Relaxed structures from a DFT study of interstitial H in amorphous In2O3 (in cells of 150 atoms)

They can include metastable forms and reference structures, such as a clean host or a free molecule. Learned potentials proposed many of the starting structures, and made any amorphous part.

A periodic cell (HIn60O90, charge -1), relaxed in HSE06:
151
Lattice="12.608 0 0 0 12.608 0 0 0 12.608" pbc="T T T"
O 10.947 7.275 0.215
In 7.497 9.297 0.165
O 2.111 3.112 0.419
O 4.178 11.235 0.41
O 9.487 0.177 0.515
In 12.148 5.488 0.6
O 6.778 0.814 0.838
In 11.062 1.591 0.828
O 4.128 5.371 1.086
In 6.013 6.423 1.108
O 8.183 6.715 1.212
O 2.861 8.171 1.166
In 10.615 11.028 1.286
O 12.044 3.366 1.482
O 9.063 9.55 1.52
In 4.669 3.277 1.637
In 4.52 9.448 1.607
O 12.061 12.555 1.579
In 8.489 4.594 1.66
O 6.517 10.313 1.703
O 1.739 10.945 1.733
O 9.424 2.628 1.927
In 1.006 9.023 1.948
In 5.362 12.271 1.914
O 1.313 5.582 2.104
In 10.021 7.694 2.056
In 8.339 0.891 2.268
O 6.463 4.435 2.254
In 1.399 3.43 2.357
O 11.145 5.833 2.488
O 4.465 1.441 2.564
In 3.178 6.561 2.6
O 11.619 9.167 2.56
O 5.199 7.646 2.663
O 4.336 10.867 3.143
O 9.592 11.843 3.116
In 0.917 12.2 3.082
In 10.834 3.726 3.228
In 7.979 10.438 3.19
O 3.268 3.738 3.325
O 1.371 1.581 3.447
O 6.99 12.46 3.468
O 1.541 7.856 3.616
O 8.976 4.783 3.725
In 0.227 6.144 3.818
O 9.406 8.116 4.02
O 0.083 4.027 4.15
In 3.429 1.601 4.372
O 10.854 1.944 4.443
In 6.8 4.384 4.411
O 12.228 11.134 4.403
O 7.73 2.514 4.497
O 3.882 6.429 4.648
In 5.654 7.956 4.696
In 11.31 9.091 4.74
O 6.885 9.764 4.735
O 2.236 12.063 4.858
In 10.538 12.281 5.026
O 7.037 6.349 5.095
In 9.421 6.345 5.138
In 4.079 11.071 5.14
O 11.509 6.944 5.222
In 6.802 0.841 5.29
In 0.345 2.218 5.268
O 5.189 3.508 5.386
In 3.285 4.553 5.378
O 4.803 0.426 5.491
O 3.964 9.006 5.496
In 2.256 7.832 5.636
In 9.374 2.628 5.743
O 1.479 5.843 5.675
O 9.928 10.325 5.767
O 2.394 2.636 5.895
O 8.836 0.446 5.986
O 10.285 4.558 6.172
O 0.584 9.17 6.188
In 0.8 11.37 6.198
O 12.225 0.52 6.284
In 7.964 9.92 6.492
In 12.356 5.353 6.781
O 6.3 8.405 6.808
O 0.089 3.295 7.062
O 7.35 4.468 7.143
In 6.92 6.511 7.3
O 9.031 6.648 7.314
O 4.211 11.004 7.291
O 6.598 1.424 7.375
In 5.645 3.336 7.478
O 3.745 4.42 7.535
O 9.423 2.428 7.825
O 2.77 7.917 7.821
In 4.571 9.056 7.782
O 7.16 11.419 7.804
In 5.142 0.051 8.009
O 12.012 6.972 8.012
In 8.627 0.429 8.138
In 9.275 4.593 8.128
O 1.332 10.96 8.133
In 2.117 3.082 8.168
In 11.548 2.05 8.303
O 8.655 9.201 8.299
In 0.717 8.915 8.354
O 3.351 1.2 8.545
In 10.233 7.969 8.504
O 10.744 0.195 8.606
O 1.369 5.141 8.657
O 5.41 6.598 8.729
In 3.276 6.066 8.768
O 11.077 4.056 9.232
O 0.774 1.769 9.257
O 11.443 9.579 9.279
In 1.774 12.505 9.381
O 5.544 3.094 9.504
O 5.533 9.369 9.666
In 7.568 10.246 9.652
In 12.505 5.865 9.964
O 8.751 12.038 10.033
O 5.321 0.048 10.141
O 8.486 4.852 10.054
O 0.786 7.861 10.142
In 11.013 11.51 10.164
O 10.568 6.978 10.301
O 2.662 3.39 10.386
In 4.207 1.845 10.591
In 5.776 7.39 10.652
O 3.679 6.574 10.805
O 2.913 9.959 10.94
O 0.359 11.878 10.859
In 10.009 3.438 10.958
In 6.76 3.796 10.969
O 7.887 8.201 10.996
In 4.808 10.859 11.093
O 8.242 2.3 11.166
O 2.558 0.582 11.323
In 11.637 8.651 11.347
In 1.111 2.198 11.378
H 11.879 4.752 11.45
O 11.597 2.102 11.512
In 8.943 6.446 11.585
O 6.937 10.9 11.555
In 7.845 0.293 11.735
In 2.258 7.994 11.655
O 6.617 5.723 11.781
O 1.241 5.992 11.944
O 10.578 10.376 11.882
In 3.005 4.78 11.964
O 4.999 3.136 12.169
In 1.812 11.22 12.268
O 0.684 9.23 12.509
O 9.652 4.697 12.583
O 5.589 8.258 12.603

A periodic cell (HIn60O90, charge -1), relaxed in r2SCAN:
151
Lattice="12.608 0 0 0 12.608 0 0 0 12.608" pbc="T T T"
O 5.58 8.248 0.008
O 0.802 9.568 0.005
In 7.484 9.3 0.193
O 11.136 7.305 0.297
O 4.112 11.181 0.422
O 9.466 0.152 0.536
O 2.339 3.102 0.462
In 11.98 5.365 0.641
In 11.118 1.486 0.824
O 6.744 0.797 0.893
O 4.11 5.414 0.944
In 6.025 6.386 1.099
O 8.255 6.682 1.139
O 2.834 8.186 1.144
O 1.88 0.259 1.151
H 2.762 0.658 1.195
In 10.57 10.979 1.328
In 4.567 3.282 1.532
O 12.054 3.264 1.509
In 8.554 4.58 1.608
In 4.534 9.39 1.647
O 9.042 9.513 1.55
O 11.995 12.427 1.691
O 6.488 10.274 1.779
O 9.425 2.628 1.882
O 1.213 5.588 1.887
In 5.338 12.255 1.957
In 10.047 7.687 2.084
In 1.124 9.309 2.149
O 6.467 4.441 2.164
In 8.322 0.891 2.316
In 1.405 3.395 2.34
O 11.028 5.762 2.532
O 4.338 1.455 2.571
In 3.164 6.44 2.594
O 11.632 9.098 2.637
O 5.196 7.582 2.671
In 1.075 12.09 2.998
O 4.135 10.886 3.106
O 3.246 4.074 3.207
O 9.534 11.827 3.159
In 10.805 3.666 3.259
In 7.981 10.362 3.282
O 1.374 1.575 3.504
O 6.931 12.415 3.491
O 1.623 7.77 3.577
O 8.915 4.763 3.726
In 0.21 6.164 3.72
O 9.301 8.149 4.029
O 0.083 4.053 4.111
In 6.8 4.346 4.323
O 7.763 2.453 4.419
In 3.396 1.454 4.46
O 10.836 1.928 4.497
O 12.224 11.171 4.466
O 3.937 6.456 4.724
In 5.636 7.895 4.735
In 11.31 9.107 4.787
O 6.721 9.821 4.793
O 2.307 12.088 4.902
In 10.538 12.298 5.034
O 7.034 6.309 5.125
In 9.373 6.351 5.134
In 0.348 2.237 5.247
O 11.486 6.938 5.185
In 4.156 11.015 5.164
In 6.838 0.815 5.303
O 5.206 3.436 5.315
In 3.319 4.557 5.344
O 4.85 0.373 5.568
O 1.481 5.833 5.601
In 2.253 7.811 5.637
O 3.974 8.985 5.561
O 9.857 10.329 5.741
In 9.329 2.654 5.793
O 2.418 2.665 5.872
O 8.858 0.468 6.03
O 10.274 4.581 6.158
O 0.594 9.151 6.189
In 0.823 11.372 6.204
O 12.281 0.577 6.381
In 7.924 9.904 6.525
In 12.362 5.393 6.706
O 6.333 8.377 6.884
O 0.067 3.333 7.025
O 7.415 4.424 7.13
In 6.915 6.454 7.336
O 4.175 11 7.342
O 6.67 1.44 7.383
In 5.661 3.324 7.425
O 9.038 6.675 7.37
O 3.801 4.457 7.487
In 4.564 9.054 7.822
O 7.124 11.417 7.836
O 9.506 2.448 7.897
O 2.737 7.93 7.885
In 5.176 0.052 7.987
O 12.054 7.032 8.007
In 2.138 3.127 8.104
In 9.342 4.624 8.15
O 1.328 10.956 8.143
In 8.615 0.433 8.183
In 11.618 1.912 8.179
O 8.746 9.311 8.335
In 0.775 8.893 8.413
O 3.416 1.267 8.457
O 1.382 5.172 8.531
O 10.72 0.104 8.563
In 10.258 8.007 8.553
In 3.275 6.047 8.792
O 5.379 6.591 8.782
O 0.809 1.845 9.221
O 11.146 4.158 9.304
In 1.812 12.558 9.306
O 11.545 9.553 9.357
O 5.588 3.176 9.453
O 5.515 9.387 9.717
In 7.572 10.248 9.702
In 12.466 5.836 9.844
O 5.437 0.127 10.134
O 8.511 4.838 10.073
O 8.751 12.046 10.084
In 11.002 11.5 10.189
O 2.748 3.508 10.336
O 10.6 6.979 10.35
O 0.839 7.786 10.358
In 4.261 1.927 10.524
In 5.772 7.412 10.671
O 2.876 10.21 10.757
O 0.322 12.038 10.8
In 10.032 3.364 10.919
O 3.515 6.657 10.868
In 6.781 3.795 10.97
O 7.888 8.237 10.983
In 4.814 10.977 11.083
O 2.624 0.698 11.155
O 8.266 2.297 11.203
In 1.144 2.355 11.344
In 11.743 8.679 11.444
O 11.636 2.12 11.523
In 8.931 6.444 11.546
O 0.624 4.965 11.618
O 6.912 10.915 11.613
In 2.401 8.359 11.658
In 7.804 0.308 11.768
O 6.653 5.748 11.757
O 10.56 10.338 11.904
In 2.808 4.89 11.954
O 5.164 3.018 12.155
In 1.8 11.479 12.2
O 9.9 4.734 12.539

A periodic cell (HIn60O90, charge -1), relaxed in HSE06:
151
Lattice="12.608 0 0 0 12.608 0 0 0 12.608" pbc="T T T"
O 5.595 8.23 0.004
In 7.49 9.296 0.17
O 11.166 7.308 0.318
O 4.15 11.175 0.415
O 9.503 0.157 0.518
O 2.293 3.101 0.459
In 11.995 5.373 0.674
In 11.136 1.497 0.845
O 6.785 0.755 0.862
O 4.077 5.38 1.014
O 1.872 0.237 1.117
In 6.013 6.362 1.096
O 8.259 6.656 1.129
O 2.842 8.215 1.135
H 2.759 0.613 1.166
In 10.59 10.965 1.33
In 4.557 3.243 1.53
O 12.049 3.28 1.54
O 9.041 9.503 1.532
In 8.564 4.576 1.624
In 4.557 9.402 1.625
O 6.513 10.284 1.743
O 11.975 12.441 1.708
O 9.426 2.619 1.909
In 5.369 12.237 1.939
O 1.273 5.548 1.972
In 10.058 7.687 2.078
O 6.48 4.437 2.167
In 1.111 9.372 2.16
In 8.347 0.864 2.272
In 1.4 3.369 2.357
O 4.349 1.388 2.487
O 11.066 5.771 2.548
In 3.142 6.559 2.555
O 5.219 7.603 2.648
O 11.603 9.139 2.62
In 1.069 12.069 2.985
O 4.213 10.861 3.107
O 9.533 11.815 3.139
In 7.976 10.379 3.248
O 3.268 3.737 3.3
In 10.813 3.669 3.279
O 1.332 1.545 3.508
O 6.964 12.443 3.481
O 1.575 7.799 3.571
O 8.936 4.775 3.723
In 0.223 6.151 3.753
O 9.35 8.1 4.025
O 0.08 4.047 4.139
In 6.801 4.378 4.319
In 3.387 1.552 4.368
O 10.831 1.939 4.518
O 7.745 2.511 4.497
O 12.181 11.17 4.501
O 3.897 6.427 4.609
In 5.632 7.899 4.713
In 11.289 9.11 4.768
O 6.796 9.753 4.762
O 2.274 12.08 4.894
In 10.509 12.293 5.024
O 7.024 6.317 5.137
In 4.103 11.051 5.138
In 9.397 6.341 5.151
O 11.506 6.937 5.206
In 6.815 0.845 5.286
In 0.358 2.235 5.264
In 3.313 4.561 5.348
O 5.225 3.53 5.36
O 4.817 0.424 5.473
O 3.966 8.983 5.526
O 1.492 5.856 5.629
In 2.235 7.839 5.617
O 9.836 10.32 5.73
In 9.338 2.658 5.808
O 2.411 2.674 5.89
O 8.848 0.479 6.02
O 10.257 4.587 6.185
O 0.593 9.155 6.201
In 0.806 11.381 6.197
O 12.281 0.591 6.395
In 7.922 9.895 6.517
In 12.366 5.403 6.725
O 6.303 8.379 6.869
O 0.055 3.348 7.038
O 7.401 4.465 7.226
In 6.919 6.483 7.346
O 4.224 11.013 7.285
O 6.636 1.442 7.363
In 5.663 3.351 7.443
O 9.039 6.677 7.381
O 3.786 4.471 7.507
In 4.558 9.073 7.803
O 7.144 11.422 7.811
O 9.514 2.445 7.9
O 2.749 7.946 7.873
In 5.157 0.074 7.973
O 12.034 7.024 8.025
In 2.131 3.141 8.113
O 1.341 10.965 8.128
In 8.621 0.429 8.16
In 11.624 1.895 8.159
In 9.335 4.625 8.176
O 8.709 9.277 8.335
In 0.76 8.904 8.4
O 3.399 1.268 8.457
O 10.715 0.112 8.581
O 1.385 5.183 8.565
In 10.242 8.002 8.576
In 3.27 6.072 8.794
O 5.379 6.599 8.797
O 0.801 1.847 9.215
O 11.129 4.191 9.339
O 11.529 9.552 9.341
In 1.803 12.57 9.286
O 5.594 3.144 9.464
O 5.509 9.389 9.7
In 7.551 10.268 9.665
In 12.465 5.856 9.859
O 5.394 0.102 10.103
O 8.513 4.833 10.108
O 8.742 12.049 10.059
In 11.015 11.486 10.177
O 0.834 7.822 10.329
O 2.727 3.483 10.363
O 10.593 7.002 10.378
In 4.255 1.916 10.52
In 5.784 7.411 10.671
O 2.891 10.193 10.786
O 0.328 12.036 10.78
In 10.043 3.373 10.945
O 3.491 6.64 10.885
In 6.777 3.778 10.976
O 7.88 8.203 10.991
O 2.626 0.676 11.135
In 4.821 10.969 11.081
O 8.281 2.304 11.217
In 1.165 2.294 11.35
In 11.745 8.673 11.451
O 11.667 2.159 11.566
In 8.925 6.426 11.558
O 6.929 10.903 11.58
O 0.642 5.098 11.662
In 2.386 8.35 11.651
In 7.854 0.297 11.756
O 6.614 5.723 11.761
O 10.594 10.348 11.901
In 2.796 4.875 11.968
O 5.152 3.003 12.157
In 1.788 11.455 12.181
O 9.911 4.732 12.563
O 0.804 9.547 12.6
